Simulation summary

Crystal, Symmetry, Functional, Density of states N(E) averaged over approximately E_F ± 0.4 eV [states/eV per atom]
GeSi2C2Sn, "P3m1, no. 156", TPSS, 0.123